Calculated properties

Formula & Case & Functional & Remark & Cu 2p3/2 binding energy (referenced to the Fermi level, calibrated to one measured line) [eV] & ΔBE(Cu 2p3/2) vs. the substrate peak [eV] \\
\hline
bare Cu(111) & surface Cu atom (bonded to 9 Cu, and to Sb of the adsorbate; level with the adsorbate-free surface's top heavy atom; one of 3 alike) beside reacted SbBr3 (split into Sb (on Cu) and 3 × Br (on Cu)), coverage 1.14 per nm² & RPBE ΔSCF on r²SCAN+rVV10 geometries & its lab check passed, but had no case like this; other products may be lower & 932.91 & 0.10 \\